Relaxed structures from a DFT study of these cases:
- tricarbonyl(2,3-dimethylbutadiene)ruthenium adsorbed on hydroxylated rutile SnO2(110), with 4.7 terminal OH and 4.7 bridging OH per nm²
- the reaction O-H* + Ru(dmbd)(CO)3 → O-Ru(CO)3(dmbd·H)* (Ru(dmbd)(CO)3 = tricarbonyl(2,3-dimethylbutadiene)ruthenium) on hydroxylated rutile SnO2(110), with 4.7 terminal OH and 4.7 bridging OH per nm²
- the reaction Ru(dmbd)(CO)3 → Ru(dmbd)(CO)2* + CO (Ru(dmbd)(CO)3 = tricarbonyl(2,3-dimethylbutadiene)ruthenium) on hydroxylated rutile SnO2(110), with 4.7 terminal OH and 4.7 bridging OH per nm²

They can include metastable forms and reference structures, such as a clean host or a free molecule. Learned potentials proposed many of the starting structures, and made any amorphous part.

A slab (C9H34O111RuSn48), relaxed in r2SCAN+rVV10 with the first 90 atoms held:
203
Lattice="11.7086 0 0 4.0184 10.9974 0 0 0 37.5" pbc="T T F"
H 0.828 0.143 6.003
H 3.453 1.976 6.006
H 6.062 3.806 6
H 8.692 5.643 6.003
H 11.317 7.475 6.007
H 13.927 9.304 6.001
O 2.922 1.295 6.444
O 5.537 3.125 6.444
O 8.164 4.962 6.444
O 10.786 6.794 6.445
O 13.402 8.622 6.445
O 4.319 10.459 6.444
H 6.565 1.755 6.693
H 9.187 3.588 6.692
H 11.807 5.422 6.694
H 2.718 7.256 6.695
H 5.341 9.089 6.694
H 7.963 10.921 6.693
O 7.095 1.01 7.107
O 9.716 2.843 7.107
O 12.337 4.676 7.109
O 3.249 6.51 7.108
O 5.871 8.343 7.108
O 8.492 10.176 7.108
O 9.669 0.12 8.24
O 12.29 1.953 8.241
O 3.202 3.786 8.242
O 5.824 5.618 8.24
O 8.445 7.452 8.241
O 11.066 9.284 8.242
Sn 2.659 1.777 8.392
Sn 5.279 3.61 8.392
Sn 7.901 5.443 8.391
Sn 10.522 7.275 8.392
Sn 13.143 9.109 8.392
Sn 4.056 10.942 8.392
Sn 8.5 1.793 8.464
Sn 11.122 3.626 8.466
Sn 2.034 5.459 8.466
Sn 4.655 7.292 8.465
Sn 7.277 9.125 8.466
Sn 9.898 10.958 8.466
O 4.719 1.633 8.638
O 7.339 3.466 8.635
O 9.961 5.299 8.638
O 12.582 7.132 8.638
O 3.494 8.965 8.635
O 6.116 10.798 8.637
O 7.262 0.776 9.745
O 9.883 2.609 9.745
O 12.504 4.442 9.746
O 3.417 6.274 9.746
O 6.038 8.107 9.745
O 8.659 9.94 9.746
O 11.658 0.071 10.449
O 5.192 3.738 10.449
O 7.813 5.57 10.449
O 2.571 1.904 10.45
O 10.434 7.403 10.45
O 13.056 9.236 10.45
Sn 1.314 0.911 11.747
O 5.114 1.058 11.712
Sn 3.936 2.744 11.747
O 7.735 2.891 11.712
Sn 6.556 4.577 11.747
O 10.356 4.724 11.713
Sn 9.178 6.41 11.747
O 12.977 6.557 11.713
Sn 11.799 8.243 11.747
O 3.89 8.39 11.713
Sn 14.42 10.076 11.748
O 6.511 10.223 11.714
Sn 7.173 0.904 11.802
Sn 9.794 2.737 11.802
Sn 12.415 4.57 11.802
Sn 3.328 6.403 11.802
Sn 5.949 8.236 11.802
Sn 8.57 10.069 11.802
O 9.226 0.759 11.857
O 11.847 2.592 11.857
O 2.76 4.425 11.858
O 5.381 6.258 11.858
O 8.002 8.091 11.858
O 10.623 9.924 11.857
O 2.657 1.782 13.054
O 5.278 3.615 13.054
O 7.899 5.448 13.054
O 10.52 7.28 13.054
O 13.141 9.114 13.054
O 4.054 10.947 13.054
O 7.124 0.976 13.848
O 9.744 2.809 13.848
O 12.365 4.642 13.848
O 3.277 6.476 13.848
O 5.898 8.307 13.848
O 8.521 10.14 13.847
O 9.643 0.165 15.042
O 12.263 1.998 15.045
O 3.176 3.831 15.045
O 5.796 5.663 15.043
O 8.416 7.495 15.044
O 11.04 9.33 15.045
Sn 11.695 0.02 15.101
Sn 2.607 1.853 15.1
Sn 5.229 3.686 15.101
Sn 7.849 5.517 15.101
Sn 10.47 7.351 15.098
Sn 13.093 9.185 15.099
Sn 5.845 0.014 15.154
O 4.667 1.699 15.188
Sn 8.467 1.846 15.155
O 7.287 3.531 15.191
Sn 11.087 3.679 15.157
O 9.907 5.364 15.19
Sn 13.708 5.512 15.154
O 12.53 7.198 15.191
Sn 4.62 7.344 15.156
O 3.443 9.031 15.19
Sn 7.241 9.177 15.152
O 6.064 10.863 15.191
O 8.608 10.011 16.446
O 7.212 0.852 16.453
O 9.831 2.682 16.454
O 12.454 4.518 16.451
O 3.365 6.351 16.454
O 5.986 8.182 16.453
O 11.606 0.145 17.158
O 2.52 1.981 17.156
O 5.143 3.813 17.158
O 7.756 5.642 17.159
O 10.381 7.477 17.152
O 13.008 9.314 17.155
O 5.058 1.118 18.245
O 7.69 2.955 18.282
O 10.304 4.787 18.25
O 12.927 6.621 18.265
O 3.84 8.453 18.276
O 6.459 10.283 18.264
Sn 1.284 0.961 18.435
Sn 3.903 2.794 18.438
Sn 6.522 4.624 18.445
Sn 9.143 6.456 18.43
Sn 11.766 8.293 18.425
Sn 14.387 10.129 18.44
Sn 7.12 0.978 18.511
Sn 9.748 2.809 18.514
Sn 12.364 4.643 18.508
Sn 3.278 6.476 18.513
Sn 5.9 8.307 18.511
Sn 8.52 10.141 18.499
O 9.199 0.804 18.672
O 11.826 2.634 18.651
O 2.732 4.469 18.664
O 5.354 6.3 18.669
O 7.977 8.13 18.659
O 10.597 9.962 18.658
O 2.686 1.747 19.794
O 5.305 3.574 19.796
O 7.932 5.41 19.8
O 10.552 7.237 19.788
O 13.169 9.075 19.79
O 4.086 10.911 19.796
H 3.217 1.013 20.221
H 5.826 2.818 20.212
H 8.46 4.668 20.219
H 11.086 6.482 20.191
H 13.697 8.326 20.202
H 4.615 10.169 20.213
O 6.801 1.435 20.448
O 8.269 10.611 20.448
O 9.547 3.332 20.457
O 12.079 5.125 20.455
O 3.009 6.96 20.463
O 5.655 8.787 20.465
H 6.237 0.754 20.845
H 11.511 4.451 20.861
H 2.488 6.274 20.904
H 5.127 8.105 20.905
H 7.721 9.938 20.877
H 9.196 2.608 20.994
H 11.523 8.357 21.835
H 9.429 8.526 21.946
O 9.144 0.928 22.446
H 13.059 8.469 22.706
C 12.024 8.132 22.774
O 4.648 1.555 22.861
H 12.038 7.043 22.893
C 9.008 8.43 22.946
H 8.06 8.969 22.985
C 8.259 0.564 23.081
H 8.782 7.37 23.109
C 5.49 0.935 23.333
C 11.343 8.76 23.952
C 9.929 8.913 24.026
Ru 10.873 10.918 24.207
H 13.179 9.313 24.924
C 12.102 9.292 25.049
C 9.427 9.586 25.195
H 8.372 9.838 25.187
C 7.116 1.095 25.691
H 11.78 9.119 26.069
H 9.807 9.326 26.175
O 7.276 1.75 26.615

A slab (C9H34O111RuSn48), relaxed in r2SCAN+rVV10 with the first 90 atoms held:
203
Lattice="11.7086 0 0 4.0184 10.9974 0 0 0 37.5" pbc="T T F"
H 0.828 0.143 6.003
H 3.453 1.976 6.006
H 6.062 3.806 6
H 8.692 5.643 6.003
H 11.317 7.475 6.007
H 13.927 9.304 6.001
O 2.922 1.295 6.444
O 5.537 3.125 6.444
O 8.164 4.962 6.444
O 10.786 6.794 6.445
O 13.402 8.622 6.445
O 4.319 10.459 6.444
H 6.565 1.755 6.693
H 9.187 3.588 6.692
H 11.807 5.422 6.694
H 2.718 7.256 6.695
H 5.341 9.089 6.694
H 7.963 10.921 6.693
O 7.095 1.01 7.107
O 9.716 2.843 7.107
O 12.337 4.676 7.109
O 3.249 6.51 7.108
O 5.871 8.343 7.108
O 8.492 10.176 7.108
O 9.669 0.12 8.24
O 12.29 1.953 8.241
O 3.202 3.786 8.242
O 5.824 5.618 8.24
O 8.445 7.452 8.241
O 11.066 9.284 8.242
Sn 2.659 1.777 8.392
Sn 5.279 3.61 8.392
Sn 7.901 5.443 8.391
Sn 10.522 7.275 8.392
Sn 13.143 9.109 8.392
Sn 4.056 10.942 8.392
Sn 8.5 1.793 8.464
Sn 11.122 3.626 8.466
Sn 2.034 5.459 8.466
Sn 4.655 7.292 8.465
Sn 7.277 9.125 8.466
Sn 9.898 10.958 8.466
O 4.719 1.633 8.638
O 7.339 3.466 8.635
O 9.961 5.299 8.638
O 12.582 7.132 8.638
O 3.494 8.965 8.635
O 6.116 10.798 8.637
O 7.262 0.776 9.745
O 9.883 2.609 9.745
O 12.504 4.442 9.746
O 3.417 6.274 9.746
O 6.038 8.107 9.745
O 8.659 9.94 9.746
O 11.658 0.071 10.449
O 5.192 3.738 10.449
O 7.813 5.57 10.449
O 2.571 1.904 10.45
O 10.434 7.403 10.45
O 13.056 9.236 10.45
Sn 1.314 0.911 11.747
O 5.114 1.058 11.712
Sn 3.936 2.744 11.747
O 7.735 2.891 11.712
Sn 6.556 4.577 11.747
O 10.356 4.724 11.713
Sn 9.178 6.41 11.747
O 12.977 6.557 11.713
Sn 11.799 8.243 11.747
O 3.89 8.39 11.713
Sn 14.42 10.076 11.748
O 6.511 10.223 11.714
Sn 7.173 0.904 11.802
Sn 9.794 2.737 11.802
Sn 12.415 4.57 11.802
Sn 3.328 6.403 11.802
Sn 5.949 8.236 11.802
Sn 8.57 10.069 11.802
O 9.226 0.759 11.857
O 11.847 2.592 11.857
O 2.76 4.425 11.858
O 5.381 6.258 11.858
O 8.002 8.091 11.858
O 10.623 9.924 11.857
O 2.657 1.782 13.054
O 5.278 3.615 13.054
O 7.899 5.448 13.054
O 10.52 7.28 13.054
O 13.141 9.114 13.054
O 4.054 10.947 13.054
O 7.122 0.976 13.848
O 9.744 2.809 13.848
O 12.365 4.642 13.848
O 3.277 6.475 13.847
O 5.899 8.308 13.848
O 8.521 10.142 13.848
O 9.642 0.165 15.045
O 12.263 1.998 15.045
O 3.175 3.83 15.044
O 5.796 5.663 15.044
O 8.419 7.497 15.043
O 11.039 9.329 15.044
Sn 11.695 0.02 15.101
Sn 2.607 1.853 15.1
Sn 5.228 3.685 15.099
Sn 7.849 5.519 15.098
Sn 10.471 7.352 15.099
Sn 13.092 9.185 15.101
Sn 5.845 0.013 15.157
O 4.666 1.698 15.191
Sn 8.465 1.846 15.155
O 7.287 3.532 15.191
Sn 11.087 3.679 15.155
O 9.909 5.365 15.191
Sn 13.708 5.512 15.154
O 12.53 7.198 15.191
Sn 4.62 7.345 15.153
O 3.442 9.031 15.19
Sn 7.243 9.179 15.154
O 6.064 10.864 15.19
O 7.21 0.851 16.454
O 9.831 2.685 16.453
O 12.453 4.518 16.453
O 3.365 6.349 16.452
O 5.987 8.183 16.45
O 8.608 10.014 16.456
O 11.608 0.146 17.157
O 2.519 1.979 17.158
O 5.139 3.808 17.155
O 7.762 5.646 17.15
O 10.385 7.479 17.157
O 13.003 9.312 17.158
O 5.064 1.118 18.271
O 7.684 2.95 18.267
O 10.308 4.786 18.268
O 12.928 6.619 18.27
O 3.835 8.452 18.259
O 6.463 10.286 18.266
Sn 1.281 0.961 18.439
Sn 3.902 2.791 18.438
Sn 6.522 4.624 18.427
Sn 9.147 6.459 18.431
Sn 11.768 8.292 18.439
Sn 14.388 10.126 18.438
Sn 7.124 0.974 18.512
Sn 9.745 2.81 18.51
Sn 12.368 4.642 18.51
Sn 3.28 6.474 18.51
Sn 5.895 8.311 18.503
Sn 8.52 10.138 18.516
O 9.2 0.802 18.664
O 11.822 2.635 18.662
O 2.736 4.467 18.663
O 5.357 6.3 18.657
O 7.973 8.13 18.669
O 10.598 9.964 18.665
O 2.686 1.744 19.797
O 5.307 3.578 19.793
O 7.934 5.397 19.769
O 10.55 7.242 19.795
O 13.172 9.077 19.797
O 4.082 10.914 19.794
H 3.214 1.001 20.216
H 5.837 2.834 20.209
H 8.456 4.658 20.203
H 11.076 6.496 20.213
H 13.704 8.334 20.212
H 4.616 10.175 20.215
O 5.627 8.797 20.447
O 6.865 1.455 20.464
O 9.485 3.284 20.465
O 12.111 5.121 20.461
O 3.033 6.966 20.458
O 8.269 10.624 20.466
H 6.329 0.776 20.899
H 8.969 2.588 20.899
H 11.601 4.427 20.901
H 2.518 6.285 20.914
H 5.054 8.153 20.89
H 7.75 9.948 20.925
H 6.029 6.388 21.426
H 7.682 7.474 21.476
C 5.936 5.839 22.355
C 8.227 7.268 22.389
H 4.988 5.324 22.467
H 9.106 7.888 22.534
H 7.222 3.063 22.588
H 10.034 4.701 22.706
C 7.096 5.17 22.882
C 8.305 5.925 22.895
C 7.008 3.767 23.402
C 9.587 5.374 23.447
O 5.203 9.618 23.42
H 10.297 6.176 23.643
C 5.78 8.658 23.662
H 5.998 3.551 23.751
Ru 6.745 7.047 24.011
H 7.706 3.563 24.212
H 9.447 4.803 24.364
C 5.547 6.285 25.288
C 7.927 7.721 25.356
O 4.811 5.806 26.024
O 8.659 8.126 26.137

A slab (H24O108Sn48), relaxed in r2SCAN+rVV10 with the first 90 atoms held:
180
Lattice="11.7086 0 0 4.0184 10.9974 0 0 0 37.5" pbc="T T F"
H 0.828 0.143 6.003
H 3.453 1.976 6.006
H 6.062 3.806 6
H 8.692 5.643 6.003
H 11.317 7.475 6.007
H 13.927 9.304 6.001
O 2.922 1.295 6.444
O 5.537 3.125 6.444
O 8.164 4.962 6.444
O 10.786 6.794 6.445
O 13.402 8.622 6.445
O 4.319 10.459 6.444
H 6.565 1.755 6.693
H 9.187 3.588 6.692
H 11.807 5.422 6.694
H 2.718 7.256 6.695
H 5.341 9.089 6.694
H 7.963 10.921 6.693
O 7.095 1.01 7.107
O 9.716 2.843 7.107
O 12.337 4.676 7.109
O 3.249 6.51 7.108
O 5.871 8.343 7.108
O 8.492 10.176 7.108
O 9.669 0.12 8.24
O 12.29 1.953 8.241
O 3.202 3.786 8.242
O 5.824 5.618 8.24
O 8.445 7.452 8.241
O 11.066 9.284 8.242
Sn 2.659 1.777 8.392
Sn 5.279 3.61 8.392
Sn 7.901 5.443 8.391
Sn 10.522 7.275 8.392
Sn 13.143 9.109 8.392
Sn 4.056 10.942 8.392
Sn 8.5 1.793 8.464
Sn 11.122 3.626 8.466
Sn 2.034 5.459 8.466
Sn 4.655 7.292 8.465
Sn 7.277 9.125 8.466
Sn 9.898 10.958 8.466
O 4.719 1.633 8.638
O 7.339 3.466 8.635
O 9.961 5.299 8.638
O 12.582 7.132 8.638
O 3.494 8.965 8.635
O 6.116 10.798 8.637
O 7.262 0.776 9.745
O 9.883 2.609 9.745
O 12.504 4.442 9.746
O 3.417 6.274 9.746
O 6.038 8.107 9.745
O 8.659 9.94 9.746
O 11.658 0.071 10.449
O 5.192 3.738 10.449
O 7.813 5.57 10.449
O 2.571 1.904 10.45
O 10.434 7.403 10.45
O 13.056 9.236 10.45
Sn 1.314 0.911 11.747
O 5.114 1.058 11.712
Sn 3.936 2.744 11.747
O 7.735 2.891 11.712
Sn 6.556 4.577 11.747
O 10.356 4.724 11.713
Sn 9.178 6.41 11.747
O 12.977 6.557 11.713
Sn 11.799 8.243 11.747
O 3.89 8.39 11.713
Sn 14.42 10.076 11.748
O 6.511 10.223 11.714
Sn 7.173 0.904 11.802
Sn 9.794 2.737 11.802
Sn 12.415 4.57 11.802
Sn 3.328 6.403 11.802
Sn 5.949 8.236 11.802
Sn 8.57 10.069 11.802
O 9.226 0.759 11.857
O 11.847 2.592 11.857
O 2.76 4.425 11.858
O 5.381 6.258 11.858
O 8.002 8.091 11.858
O 10.623 9.924 11.857
O 2.657 1.782 13.054
O 5.278 3.615 13.054
O 7.899 5.448 13.054
O 10.52 7.28 13.054
O 13.141 9.114 13.054
O 4.054 10.947 13.054
O 7.118 0.98 13.849
O 9.741 2.815 13.848
O 12.36 4.647 13.849
O 3.272 6.466 13.843
O 5.902 8.304 13.838
O 8.533 10.144 13.845
O 9.639 0.167 15.033
O 12.264 2.003 15.03
O 5.795 5.664 15.041
O 8.421 7.498 15.038
Sn 11.695 0.023 15.099
Sn 2.601 1.847 15.114
Sn 5.226 3.684 15.101
O 3.171 3.825 15.056
Sn 7.85 5.519 15.1
Sn 4.615 7.342 15.132
Sn 10.473 7.352 15.102
Sn 7.25 9.181 15.128
Sn 13.097 9.189 15.11
O 11.042 9.331 15.057
Sn 5.847 0.015 15.162
O 4.662 1.697 15.2
Sn 8.467 1.847 15.153
O 7.285 3.534 15.195
Sn 11.087 3.679 15.159
O 9.908 5.367 15.194
Sn 13.704 5.508 15.153
O 12.532 7.2 15.202
O 3.446 9.026 15.171
O 6.068 10.858 15.176
O 3.371 6.342 16.442
O 5.997 8.177 16.416
O 7.208 0.857 16.452
O 9.83 2.687 16.452
O 12.45 4.526 16.459
O 8.6 10.006 16.454
O 11.618 0.145 17.13
O 2.496 1.944 17.183
O 5.131 3.819 17.158
O 7.755 5.661 17.158
O 10.378 7.483 17.163
O 13.036 9.317 17.171
O 3.852 8.435 18.231
O 5.057 1.116 18.257
O 7.684 2.961 18.261
O 10.301 4.791 18.264
O 12.942 6.625 18.298
O 6.473 10.256 18.325
Sn 3.888 2.784 18.43
Sn 6.525 4.622 18.435
Sn 9.146 6.457 18.445
Sn 5.897 8.3 18.436
Sn 11.778 8.303 18.429
Sn 1.242 0.933 18.503
Sn 7.121 0.983 18.509
Sn 9.747 2.808 18.512
Sn 12.362 4.645 18.52
Sn 3.285 6.471 18.491
Sn 8.529 10.137 18.511
Sn 14.421 10.153 18.474
O 10.601 9.966 18.645
O 9.184 0.814 18.655
O 11.817 2.651 18.666
O 2.737 4.474 18.673
O 5.373 6.312 18.668
O 7.951 8.124 18.718
O 2.689 1.751 19.814
O 5.3 3.576 19.787
O 7.929 5.404 19.799
O 10.554 7.253 19.792
O 13.163 9.086 19.803
O 4.106 10.849 19.766
H 3.215 1.025 20.246
H 5.833 2.829 20.199
H 8.461 4.652 20.206
H 11.083 6.505 20.207
H 13.685 8.36 20.232
H 4.882 9.613 20.355
O 6.836 1.46 20.455
O 9.478 3.306 20.459
O 12.084 5.129 20.465
O 3.148 7.008 20.458
O 5.399 8.726 20.503
O 8.351 10.641 20.469
H 4.709 8.067 20.756
H 6.267 0.789 20.861
H 8.97 2.618 20.911
H 11.537 4.452 20.889
H 2.744 6.315 20.995
H 8.01 9.917 21.006

A slab (C9H34O111RuSn48), relaxed in r2SCAN+rVV10 with the first 90 atoms held:
203
Lattice="11.7086 0 0 4.0184 10.9974 0 0 0 37.5" pbc="T T F"
H 0.828 0.143 6.003
H 3.453 1.976 6.006
H 6.062 3.806 6
H 8.692 5.643 6.003
H 11.317 7.475 6.007
H 13.927 9.304 6.001
O 2.922 1.295 6.444
O 5.537 3.125 6.444
O 8.164 4.962 6.444
O 10.786 6.794 6.445
O 13.402 8.622 6.445
O 4.319 10.459 6.444
H 6.565 1.755 6.693
H 9.187 3.588 6.692
H 11.807 5.422 6.694
H 2.718 7.256 6.695
H 5.341 9.089 6.694
H 7.963 10.921 6.693
O 7.095 1.01 7.107
O 9.716 2.843 7.107
O 12.337 4.676 7.109
O 3.249 6.51 7.108
O 5.871 8.343 7.108
O 8.492 10.176 7.108
O 9.669 0.12 8.24
O 12.29 1.953 8.241
O 3.202 3.786 8.242
O 5.824 5.618 8.24
O 8.445 7.452 8.241
O 11.066 9.284 8.242
Sn 2.659 1.777 8.392
Sn 5.279 3.61 8.392
Sn 7.901 5.443 8.391
Sn 10.522 7.275 8.392
Sn 13.143 9.109 8.392
Sn 4.056 10.942 8.392
Sn 8.5 1.793 8.464
Sn 11.122 3.626 8.466
Sn 2.034 5.459 8.466
Sn 4.655 7.292 8.465
Sn 7.277 9.125 8.466
Sn 9.898 10.958 8.466
O 4.719 1.633 8.638
O 7.339 3.466 8.635
O 9.961 5.299 8.638
O 12.582 7.132 8.638
O 3.494 8.965 8.635
O 6.116 10.798 8.637
O 7.262 0.776 9.745
O 9.883 2.609 9.745
O 12.504 4.442 9.746
O 3.417 6.274 9.746
O 6.038 8.107 9.745
O 8.659 9.94 9.746
O 11.658 0.071 10.449
O 5.192 3.738 10.449
O 7.813 5.57 10.449
O 2.571 1.904 10.45
O 10.434 7.403 10.45
O 13.056 9.236 10.45
Sn 1.314 0.911 11.747
O 5.114 1.058 11.712
Sn 3.936 2.744 11.747
O 7.735 2.891 11.712
Sn 6.556 4.577 11.747
O 10.356 4.724 11.713
Sn 9.178 6.41 11.747
O 12.977 6.557 11.713
Sn 11.799 8.243 11.747
O 3.89 8.39 11.713
Sn 14.42 10.076 11.748
O 6.511 10.223 11.714
Sn 7.173 0.904 11.802
Sn 9.794 2.737 11.802
Sn 12.415 4.57 11.802
Sn 3.328 6.403 11.802
Sn 5.949 8.236 11.802
Sn 8.57 10.069 11.802
O 9.226 0.759 11.857
O 11.847 2.592 11.857
O 2.76 4.425 11.858
O 5.381 6.258 11.858
O 8.002 8.091 11.858
O 10.623 9.924 11.857
O 2.657 1.782 13.054
O 5.278 3.615 13.054
O 7.899 5.448 13.054
O 10.52 7.28 13.054
O 13.141 9.114 13.054
O 4.054 10.947 13.054
O 7.118 0.983 13.845
O 9.737 2.816 13.845
O 12.364 4.651 13.846
O 5.902 8.301 13.848
O 8.524 10.135 13.847
O 3.28 6.469 13.85
O 9.639 0.169 15.024
O 12.261 2.001 15.028
O 5.795 5.661 15.044
O 8.417 7.496 15.044
Sn 5.845 0.014 15.148
Sn 11.694 0.02 15.102
Sn 2.6 1.849 15.11
Sn 5.225 3.684 15.098
Sn 11.086 3.679 15.146
O 3.172 3.829 15.058
Sn 7.848 5.518 15.096
Sn 10.472 7.354 15.093
Sn 13.101 9.19 15.11
O 11.046 9.332 15.055
O 4.662 1.698 15.198
Sn 8.466 1.846 15.153
O 7.284 3.531 15.195
O 9.908 5.367 15.195
Sn 13.71 5.516 15.158
O 12.532 7.202 15.197
Sn 4.622 7.344 15.153
O 3.447 9.026 15.179
Sn 7.239 9.176 15.153
O 6.066 10.859 15.176
O 7.207 0.853 16.448
O 9.829 2.689 16.449
O 12.449 4.518 16.442
O 8.612 10.009 16.445
O 3.373 6.357 16.464
O 5.984 8.174 16.459
O 11.605 0.139 17.133
O 10.376 7.49 17.146
O 2.494 1.949 17.173
O 5.128 3.821 17.157
O 7.749 5.651 17.153
O 13.054 9.324 17.172
O 12.92 6.619 18.238
O 5.063 1.127 18.261
O 7.681 2.958 18.266
O 10.3 4.79 18.269
O 6.471 10.268 18.254
Sn 3.882 2.786 18.423
Sn 6.518 4.62 18.428
Sn 9.148 6.456 18.416
Sn 11.778 8.307 18.403
O 3.868 8.435 18.355
Sn 1.241 0.935 18.489
Sn 7.122 0.981 18.503
Sn 9.749 2.803 18.507
Sn 12.362 4.646 18.49
Sn 3.275 6.471 18.522
Sn 5.906 8.311 18.519
Sn 8.523 10.147 18.49
Sn 14.43 10.155 18.507
O 2.728 4.465 18.647
O 9.18 0.812 18.666
O 11.816 2.66 18.66
O 5.369 6.308 18.728
O 7.972 8.122 18.678
O 10.593 9.97 18.656
O 2.69 1.755 19.808
O 5.295 3.578 19.792
O 7.934 5.389 19.783
O 10.554 7.251 19.773
O 13.148 9.062 19.791
O 4.107 10.894 19.778
H 3.232 1.014 20.206
H 5.823 2.828 20.196
H 8.469 4.633 20.182
H 11.087 6.507 20.18
H 13.651 8.294 20.192
H 5.163 9.641 20.404
O 6.847 1.455 20.461
O 9.465 3.294 20.462
O 12.119 5.137 20.452
O 2.887 6.851 20.472
O 8.242 10.604 20.45
O 5.778 8.874 20.571
H 13.94 6.198 20.77
H 7.588 9.959 20.763
H 6.311 0.77 20.884
H 8.923 2.607 20.877
H 11.605 4.444 20.891
H 7.765 7.433 21.041
H 5.786 6.55 21.214
H 8.788 8.625 21.849
C 8.288 7.664 21.959
H 9.076 6.91 22.082
C 5.492 6.415 22.247
H 4.645 5.758 22.394
C 3.491 8.934 22.392
O 14.09 9.171 22.467
Ru 5.387 8.6 22.73
C 5.95 10.437 22.893
O 2.29 0.515 23.004
C 7.414 7.629 23.181
C 6.383 6.635 23.31
H 8.692 9.002 24.212
C 8.168 8.067 24.415
C 4.938 8.598 24.516
H 6.739 5.033 24.618
C 6.117 5.933 24.614
H 5.077 5.616 24.692
H 8.931 7.324 24.676
H 7.538 8.221 25.29
H 6.383 6.51 25.496
O 4.624 8.646 25.619
